DFT results

[HSE] monoclinic BCuSSe in #9, (010) surface, 10.8 Å film: surface energy = 0.3 J/m2
[GGA-PBEsol] rhombohedral GaInO4Zn in #160, (11-20) surface, 6.6 Å film: electron affinity = 4.8 eV